We ran r2SCAN+rVV10+SOC on the N_Se defect in freestanding single-layer 2H-WSe2 at +2% biaxial strain (remark: such values missed their lab check) and found that its (1+/0) thermodynamic transition level above the valence band edge is -0.33 eV, its (1+/0) thermodynamic transition level below the conduction band edge is 1.50 eV, its vacuum-referenced (+1/0) charge transition level is -5.50 eV, its (0/1-) thermodynamic transition level above the valence band edge is 0.55 eV, its (0/1-) thermodynamic transition level below the conduction band edge is 0.62 eV and its vacuum-referenced (0/-1) charge transition level is -4.62 eV.